First-principles data

## ScNi$_2$Sn [#225], at the lattice parameters of ScNi$_2$Ga
DFT (r2SCAN) results
net magnetic moment: 0.0 μB/atom

## TiTaCu$_2$ [#225]
DFT-PBEsol results
volume: 14 Å³/atom